crystal & symmetry & theory & result \\
\hline
Nd3RuO7 & Amm2 & r²SCAN & volume 14 Å³ per atom \\
Rb2LiPdBr6 & R-3m & r²SCAN+rVV10 & net magnetic moment 0.1 μB per atom \\
SrPdInGa & R3m & r²SCAN & colour CIELAB (L*) 79; colour CIELAB (a*) -8; colour CIELAB (b*) 22; colour CIELAB (C*) 23 \\
C4H10O2SSn & Pnma & r²SCAN+rVV10 & electron mass (along b) 0.48 m_e; electron mass (along c) 0.66 m_e; electron mass (along a) 0.68 m_e \\